First-principles data

* orthorhombic Nb12PtSn3 [No. 47], neutral vacant Nb site (VNb) (site 1 of 5), 32-atom cell: HSE06 hybrid DFT N(E) within ~0.4 eV of E_F 0.720 states/eV per atom
* NbW2MoS8 [Pmm2], Bi substituting for W (site 2 of 2), 1 in 4: r2SCAN-L N(E) within ~0.4 eV of E_F 0.418 states/eV per atom
* TaTiVSnS8 [P2/m]: rev-vdW-DF2 N(E) within ~0.4 eV of E_F 0.388 states/eV per atom, spin polarization ratio near the Fermi energy 39.17 %, largest single-site spin moment (m_max) 1.338 μB, ΔE_mix vs. P2/m TaV2SnS8 and P2/m TaTi2SnS8 4.669 meV atom⁻¹
* CuAu-I-type MnPd, Ge incorporated on the Pd sublattice (GePd), 1 in 16: DFT (PBEsol) N(E) within ~0.4 eV of E_F 0.521 states/eV per atom, net spin magnetization integrated over the cell 0.000 μB, largest single-site spin moment (m_max) 3.636 μB
* monoclinic Zr3Pd3Zn2Al [No. 8]: BEEF-vdW N(E) within ~0.4 eV of E_F 0.718 states/eV per atom
* tetragonal BaNbNiAs2 [No. 119], P incorporated on the As sublattice (PAs), 1 in 10: HISS N(E) within ~0.4 eV of E_F 0.479 states/eV per atom
* orthorhombic Mg5LaY2 [No. 69]: r2SCAN meta-GGA N(E) within ~0.4 eV of E_F 0.710 states/eV per atom
* hexagonal PuCoAl [No. 189]: DFT (PBEsol) (remark: doubtful) N(E) within ~0.4 eV of E_F 2.123 states/eV per atom, spin polarization ratio near the Fermi energy 66.43 %, largest single-site spin moment (m_max) 4.479 μB
* orthorhombic Zr2PtSi2Ge [No. 31]: HSE06 hybrid DFT N(E) within ~0.4 eV of E_F 0.276 states/eV per atom
* tetragonal Cs2NbCl4Br2 [No. 139]: TPSS N(E) within ~0.4 eV of E_F 0.845 states/eV per atom
* SrPt3 [C2/m], Au substituting for Pt (site 2 of 3), 1 in 27: HISS N(E) within ~0.4 eV of E_F 0.415 states/eV per atom
* tetragonal HfRuGa5 [No. 123]: DFT-LDA N(E) within ~0.4 eV of E_F 0.362 states/eV per atom
* RhPt4Cu7 [P-3m1], Al substituting for Pt (site 2 of 2), 25% Al: AM05 N(E) within ~0.4 eV of E_F 0.575 states/eV per atom
* cubic HfFe4Pt [No. 216], Ti incorporated on the Hf sublattice (TiHf), 1 in 4: rMS-RPBEl (remark: doubtful) N(E) within ~0.4 eV of E_F 0.833 states/eV per atom, spin polarization ratio near the Fermi energy -28.34 %, net spin magnetization integrated over the cell 33.09 μB, largest single-site spin moment (m_max) 2.148 μB
* trigonal Ta2W2S3Se5 [No. 156]: HSE06 hybrid DFT N(E) within ~0.4 eV of E_F 0.282 states/eV per atom
* orthorhombic Zr3NbC4 [No. 65], neutral H interstitial (H_i), 32-atom cell: DFT (PBEsol) N(E) within ~0.4 eV of E_F 0.257 states/eV per atom
* tetragonal Pd2Ni2GeSi [No. 99], neutral vacant Pd site (VPd) (next to 4 Ge, 4 Ni, 4 Pd and 1 Si), 24-atom cell: DFT (PBEsol) N(E) within ~0.4 eV of E_F 0.262 states/eV per atom
* hexagonal IrCo6 [No. 187], Pd incorporated on the Co sublattice (PdCo) (site 4 of 7), 2.08% Pd: r2SCAN meta-GGA N(E) within ~0.4 eV of E_F 0.853 states/eV per atom, spin polarization ratio near the Fermi energy -56.15 %, net spin magnetization integrated over the cell 86.6 μB, largest single-site spin moment (m_max) 1.934 μB
* monoclinic LuPd2Au2 [No. 12]: DFT (PBEsol) N(E) within ~0.4 eV of E_F 0.477 states/eV per atom, max. Γ phonon freq. (computed cell) 151.2 1/cm, ΔE_mix vs. I4/m LuPd4 and I4/m LuAu4 -23.18 meV atom⁻¹
* trigonal Hf3Ta2S3Se7 [No. 156]: optB88-vdW N(E) within ~0.4 eV of E_F 0.329 states/eV per atom
* orthorhombic RuPdGaAl [No. 47]: MGGAC N(E) within ~0.4 eV of E_F 0.283 states/eV per atom
* Pt3Pd3Ge2Si [P3], neutral Pt vacancy, 27-atom cell: optB88-vdW N(E) within ~0.4 eV of E_F 0.241 states/eV per atom
* tetragonal Pt5GeP [No. 123]: r2SCAN meta-GGA N(E) within ~0.4 eV of E_F 0.422 states/eV per atom
* Mg3Pd12Ga [P4/mmm], neutral Pd vacancy (site 4 of 5), 32-atom cell: v2-sregTM N(E) within ~0.4 eV of E_F 0.790 states/eV per atom
* tetragonal YRh2Sn [No. 139], Al incorporated on the Sn sublattice (AlSn), 1 in 8: AM05 N(E) within ~0.4 eV of E_F 0.460 states/eV per atom
* chi-WCo3, Zn incorporated on the W sublattice (ZnW), 16.7% Zn: r2SCAN meta-GGA N(E) within ~0.4 eV of E_F 0.774 states/eV per atom, spin polarization ratio near the Fermi energy -36.32 %, net spin magnetization integrated over the cell 10.21 μB, largest single-site spin moment (m_max) 0.919 μB
* BaPt2Ga2 [I4/mmm], K substituting for Ba, 1 in 5: SG4 N(E) within ~0.4 eV of E_F 0.517 states/eV per atom
* hexagonal Hf5Ge3 [No. 193], Au incorporated on the Hf sublattice (AuHf) (15-fold site), 1 in 20: HSE06 hybrid DFT N(E) within ~0.4 eV of E_F 0.368 states/eV per atom
* tetragonal CeAu4Zn2 [No. 139]: OFR2 N(E) within ~0.4 eV of E_F 0.876 states/eV per atom, spin polarization ratio near the Fermi energy 50.93 %, largest single-site spin moment (m_max) 0.763 μB
* rhombohedral BaSrPtZn [No. 160]: HSE12 N(E) within ~0.4 eV of E_F 0.541 states/eV per atom
* trigonal NaBa3Ta2O9 [No. 164]: DFT (PBEsol) N(E) within ~0.4 eV of E_F 0.652 states/eV per atom
* hexagonal Zr3Nb2Ge3 [No. 193], neutral antisite Zr on the Nb sublattice (ZrNb), 32-atom cell: HSE06 hybrid DFT N(E) within ~0.4 eV of E_F 0.431 states/eV per atom